r²SCAN gives a-Sn₂₅.₃Ge₅.₇In₂.₇O₆₆.₂ (remark: a learned potential made the glass) a static dielectric constant of 14.4.